Calculated properties

4H-SiC, point defect C_i, 4H phase, -1 charge state, spin-1/2 state, near-Cs symmetry / r2SCAN on HSE06 geometries / total spin population on the C atoms: 0.86 electrons / total spin population on the Si atoms: 0.14 electrons